First-principles data

Calculations on trigonal Co3Y4 (space group P-3, no. 147) with DFT-r2SCAN yield a ⟨q_Bader⟩(Y) of 1.34 e and a ⟨q_Bader⟩(Co) of -1.79 e.
With DFT-r2SCAN, we obtain for tetragonal Zn9AgRh2 (space group P4/mmm, no. 123) a ⟨q_Bader⟩(Rh) of -0.69 e, a ⟨q_Bader⟩(Ag) of -0.35 e and a ⟨q_Bader⟩(Zn) of 0.19 e.
With DFT-r2SCAN, we obtain for orthorhombic Ga5CoSc6 (space group Cmmm, no. 65) a ⟨q_Bader⟩(Sc) of 1.41 e, a ⟨q_Bader⟩(Co) of -1.23 e and a ⟨q_Bader⟩(Ga) of -1.44 e.
Calculations on C10H11NO8Zn (space group P21) with r2SCAN+rVV10 yield a ⟨q_Bader⟩(N) of -1.21 e, a ⟨q_Bader⟩(H) of 0.37 e, a ⟨q_Bader⟩(Zn) of 1.41 e, a ⟨q_Bader⟩(C) of 0.57 e and a ⟨q_Bader⟩(O) of -1.26 e.
With DFT-r2SCAN, we obtain for orthorhombic Ni17Ca5Ge8 (space group Amm2, no. 38) a ⟨q_Bader⟩(Ca) of 1.38 e, a ⟨q_Bader⟩(Ni) of -0.30 e and a ⟨q_Bader⟩(Ge) of -0.23 e.
Calculations on tetragonal SnBeTl2Te4 (space group I-42m, no. 121) with r2SCAN+rVV10 yield a ⟨q_Bader⟩(Tl) of 0.49 e, a ⟨q_Bader⟩(Be) of 1.53 e, a ⟨q_Bader⟩(Sn) of 0.80 e and a ⟨q_Bader⟩(Te) of -0.83 e.
With DFT-r2SCAN, we obtain for triclinic Ti6ScBi7O24 (space group P1, no. 1) a ⟨q_Bader⟩(Bi) of 2.00 e, a ⟨q_Bader⟩(Sc) of 2.13 e, a ⟨q_Bader⟩(Ti) of 2.30 e and a ⟨q_Bader⟩(O) of -1.25 e.
With DFT-r2SCAN, we obtain for orthorhombic IrGdGe2 (space group Immm, no. 71) a ⟨q_Bader⟩(Gd) of 1.62 e, a ⟨q_Bader⟩(Ir) of -1.34 e and a ⟨q_Bader⟩(Ge) of -0.14 e.
Calculations on orthorhombic Al3Pt4Ca2 (space group Cmce, no. 64) with DFT-r2SCAN yield a ⟨q_Bader⟩(Ca) of 1.40 e, a ⟨q_Bader⟩(Pt) of -2.12 e and a ⟨q_Bader⟩(Al) of 1.90 e.
Calculations on rubidium-intercalated graphite (RbC8) with DFT-r2SCAN yield a ⟨q_Bader⟩(Rb) of 0.79 e and a ⟨q_Bader⟩(C) of -0.10 e.
With DFT-r2SCAN, we obtain for tetragonal In4Au3AgBa2 (space group P-4m2, no. 115) a ⟨q_Bader⟩(Ba) of 1.32 e, a ⟨q_Bader⟩(Ag) of -0.49 e, a ⟨q_Bader⟩(Au) of -1.12 e and a ⟨q_Bader⟩(In) of 0.30 e.
With DFT-r2SCAN, we obtain for orthorhombic Rb2BrClF8 (space group Immm, no. 71) a ⟨q_Bader⟩(Rb) of 0.94 e, a ⟨q_Bader⟩(Br) of 1.52 e, a ⟨q_Bader⟩(Cl) of 1.22 e and a ⟨q_Bader⟩(F) of -0.58 e.